DFT results

DFT (r2SCAN) predicts that KRhSe2 (R3m) (+3% biaxial strain in the (0001) plane, other dimensions held) has a total energy per atom referenced to zero strain of 19.46 meV/atom and an average in-plane stress (tensile positive) of 4.234 GPa.

vdW-DF-cx gives ordered ScTa0.5Nb0.5O4 (C2, monoclinic) a theoretical energy gap of 3.26 eV.

DFT (r2SCAN) gives Mn2CoSn3 (Cmmm) an atomic volume of 19.3 A^3/atom.

DFT (r2SCAN) gives OsSi4Sb4 (P1, triclinic) (remark: without LO-TO splitting) an ω_max(Γ) of 412 cm^-1.

revPBE0 gives Ba4PI4Br (C2/m) (-0.8% biaxial strain in the (100) plane) a theoretical energy gap of 3.15 eV.

hybrid DFT (HSE06) gives HfFeNiSi2 (I-4m2, tetragonal) (under uniaxial strain of -0.8% in the [001] direction) a DOS within ~0.2 eV of EF of 0.296 states/eV per atom, a total energy per atom referenced to zero strain of 0.716 meV/atom and a uniaxial stress (tension positive) of -2.285 GPa.

hybrid DFT (HSE06) gives Ge3SSe2 (C2/c, monoclinic) (remark: doubtful: it includes the strain energy of another functional's geometry) an enthalpy of formation of -0.12 eV atom⁻¹.

optPBE-vdW gives GeSi5C2 (R3m) a DOS within ~0.2 eV of EF of 0.135 states/eV per atom.

PET-OMAD-S (machine-learned potential) gives VTa2B2 (P4/mbm, tetragonal) an isotropic shear modulus μ (Hill approximation) of 172.1 GPa, a Hill Young's modulus EH of 420.2 GPa, an elastic stiffness coefficient c11 of 474.3 GPa, an elastic stiffness coefficient c12 of 132.8 GPa, an elastic stiffness coefficient c13 of 152.5 GPa and an elastic stiffness coefficient c33 of 435.1 GPa.

DFT (LDA) predicts that SrPdRhGe2 (I-4m2, tetragonal) has an enthalpy of formation of -0.76 eV atom⁻¹.

DFT-PBEsol predicts that BeCdPo2 (Pmn21) (remark: without LO-TO splitting) has an ω_max(Γ) of 442 cm^-1.

r2SCAN+D3(BJ)-ATM predicts that Na2TeO4 (disodium tellurate) (I-42m, tetragonal) has a lowest q = 0 optical phonon frequency ν_opt (minus sign if imaginary) of 119.9 cm^-1, a direction-averaged optical dielectric constant of 2.281, a zero-frequency electronic refractive index (directional average) of 1.510 and a birefringence (ne − no) of 0.007.